First-principles data

- solid Zr(C11H20N3)(iPr-guan)(NMe2)2 (C11H20N3 has SMILES CC(C)(C)n1ccn(C(C)(C)C)c1=[N-]), molecular crystal in P212121, 4 formula units in the primitive cell, hypothetical structure modelled on the Ti analogue: rev-vdW-DF2 mean Zr-N bond length 2.158 Å, shortest intermolecular H-H contact 2.08 Å, shortest intermolecular C-H contact 2.74 Å, shortest intermolecular C-C contact 3.38 Å